DFT results

crystal	case	method	calculated band gap Eg [eV]
ordered HfSnSe2Te1.5S0.5	2D sheet	HSE06 hybrid DFT	0.00